DFT results

Formula & Symmetry & Method & Cell volume per atom [Å3/atom] \\
\hline
Ca3Ag3PSb2 & P-6, #174 & PET-OMat-S (machine-learned potential) & 23.5 \\
Ni2ZnCu & Fm-3m & PET-OMat-S (machine-learned potential) & 11.6 \\